According to PBE+D3(BJ), VPtTe4 [P2/m] (+3% biaxial strain in the (100) plane) has a density of states within about 0.2 eV of the Fermi level of 0.705 states/eV per atom, a spin polarisation near the Fermi level of 52.79 %, a largest spin moment on one atom of 1.611 μB, an energy relative to the unstrained cell of 12.71 meV/atom and a mean in-plane stress, positive in tension of 2.631 GPa.
According to DFT-r2SCAN, Zr2Ta3C2N3 [I4mm, no. 107] has a density of states within about 0.2 eV of the Fermi level of 0.321 states/eV per atom.
At the DFT-PBE level, cubic ReO3 [Pm-3m, no. 221] (uniaxial strain ε = -1% along [001]) (remark: doubtful) shows a density of states within about 0.2 eV of the Fermi level of 0.221 states/eV per atom.
According to DFT-PBE, Pd [Fm-3m, no. 225] has a density of states within about 0.2 eV of the Fermi level of 2.238 states/eV per atom, a mean Fermi velocity of 2.773 10⁵ m/s, a shear modulus (Hill average) of 45.51 GPa, a Young's modulus (Hill average) of 125.4 GPa, an elastic constant C11 of 205.5 GPa and an elastic constant C12 of 154.7 GPa. Measurements on Pd (Fm-3m) find a shear modulus of 48 GPa (polycrystal, 298 K), a Young's modulus of 121 GPa (isotropic mean value), a C11 of 227 GPa (single crystal) and a C12 of 176.1 GPa (fcc).